DFT results

NaLi3S4 (C222, no. 21)
functional: DFT-PBEsol
average distance from Na to its 4 nearest neighbors: 2.710 Å